| Formula | Symmetry | System | Method | Remark | Surface energy [J/m2] |
|---|---|---|---|---|---|
| orthorhombic MgSiN2 | Pna21 | (010) surface, 6.5 Å film | GGA-PBE | - | 1.89 |
| KSb | P21/c | (0 1 0) face, 14.2 Å thick layer | PBE+D3 | doubtful: it includes the strain energy of another functional's geometry | 0.44 |
| α-MoB | - | (1 1 0) face, 5.5 Å thick layer | SevenNet-0 (machine-learned potential) | - | 2.29 |
| SnS2 | I-42d | (1 1 0) face, 12.2 Å thick layer | GGA-PBE | doubtful: it includes the strain energy of another functional's geometry | 0.51 |
| Li3As | P6/mmm | (11-20) face, 9.0 Å thick layer | r²SCAN+D3(BJ) | doubtful: it includes the strain energy of another functional's geometry | 0.64 |
| CuAgS | Cmcm | (0 1 0) face, 10.1 Å thick layer | DFT-LDA | - | 0.58 |
| L1₁-ordered CuPt | - | (11-20) face, 6.8 Å thick layer | r2SCAN meta-GGA | doubtful: it includes the strain energy of another functional's geometry | 2.06 |
| L12 Fe3Pt | Pm-3m | (1 1 1) face, 6.5 Å thick layer | GGA-PBEsol | doubtful: it includes the strain energy of another functional's geometry | 2.49 |
| PbSbAsO6 | P312 | (11-20) face, 5.2 Å thick layer | MACE-MPA-0 (machine-learned potential) | - | 0.59 |
| ZrTe | P-6m2 | (11-20) surface, 11.4 Å film | GGA-PBE | - | 1.05 |
| BiAu3 | Pmmn | (1 0 0) face, 7.0 Å thick layer | PBE+D4 | doubtful: it includes the strain energy of another functional's geometry | 1.11 |
| Zn5S4Te | I-4m2 | (100) surface, 7.9 Å film | SevenNet-l3i5 (machine-learned potential) | - | 0.33 |
| Sc2TaNbO8 | Immm | (001) surface, 3.4 Å film | RPBE | doubtful: it includes the strain energy of another functional's geometry | 0.69 |
| TiHfSi2 | Pmc21 | (0 1 0) face, 5.1 Å thick layer | GGA-PBE | - | 2.31 |
| NbTaC2 | P4/mmm | (1 1 0) face, 4.4 Å thick layer | PET-OMat-S (machine-learned potential) | - | 1.40 |
| NiPtSi2 | Pmn21 | (0 1 0) face, 5.4 Å thick layer | DFT-LDA | doubtful: it includes the strain energy of another functional's geometry | 2.32 |
| zircon-type HfSiO4 | - | (1 1 0) face, 7.0 Å thick layer | DFT-LDA | doubtful: it includes the strain energy of another functional's geometry | 1.78 |
| TaHfSi | Fmmm | (1 1 0) face, 6.7 Å thick layer | MACE-MPA-0 (machine-learned potential) | - | 2.07 |
| Sn2SeTe | R-3m | (11-20) face, 4.3 Å thick layer | GGA-PBE | doubtful: it includes the strain energy of another functional's geometry | 0.13 |
| Mg3P2 | Pn-3m | (1 1 1) face, 13.8 Å thick layer | r2SCAN meta-GGA | - | 0.48 |
| S | Cmmm | (001) surface, 12.9 Å film | GGA-PBE | - | 0.07 |
| B20 NiSi | - | (0 0 1) face, 8.9 Å thick layer | GGA-PBEsol | - | 1.09 |
| Ga2CaP2 | P63/mmc | (11-20) face, 7.7 Å thick layer | GGA-PBEsol | doubtful: it includes the strain energy of another functional's geometry | 0.93 |
| PtPdGe2 | P21/m | (010) surface, 3.6 Å film | DFT-LDA | doubtful: it includes the strain energy of another functional's geometry | 1.15 |